Compound  Case  Theory  Remark  Result
amorphous indium gallium zinc oxide with an atomic ratio of In:Ga:Zn = 3:1:2  O atom (bonded to 1 In, 1 Ga and 1 Zn; 3.45 Å from the defect) at interstitial H (charge +1; as a hydroxyl; nearest metals Zn at 2.4 Å, In at 2.5 Å, In at 2.7 Å, Ga at 3.0 Å and In at 3.0 Å)  HSE06 on r2SCAN geometries  such values missed their lab check; a learned potential made the glass  ¹⁷O quadrupole coupling constant (C_Q) 5.38 MHz
amorphous indium gallium zinc oxide with an atomic ratio of In:Ga:Zn = 5:1:3  O atom (bonded to 3 In; 2.97 Å from the defect) at an O vacancy holding one H (charge +1; as H on metal; the missing O was bonded to 3 In and 1 Zn; nearest metals Zn at 1.8 Å, In at 2.2 Å, In at 2.3 Å, In at 2.5 Å and In at 3.6 Å)  HSE06 on r2SCAN geometries  such values missed their lab check; a learned potential made the glass  ¹⁷O quadrupole coupling constant (C_Q) 4.51 MHz
Ga₂O₃ in the amorphous state  O atom (bonded to 3 Ga; 3.97 Å from the defect) at interstitial H (charge -1; as a hydroxyl; nearest metals Ga at 2.4 Å, Ga at 2.7 Å, Ga at 3.6 Å, Ga at 3.7 Å and Ga at 3.7 Å)  HSE06 on r2SCAN geometries  such values missed their lab check; a learned potential made the glass; metals trap two of the electrons, and in HSE06 such forms are almost never as stable as charge +1  ¹⁷O quadrupole coupling constant (C_Q) 5.23 MHz
amorphous indium gallium zinc oxide with an atomic ratio of In:Ga:Zn = 2:2:1  O atom (bonded to 2 In and 1 Ga at 1.84 to 2.19 Å), no defects, quench #5  r²SCAN  such values missed their lab check; a learned potential made the glass  ¹⁷O quadrupole coupling constant (C_Q) -3.31 MHz; ηQ 0.66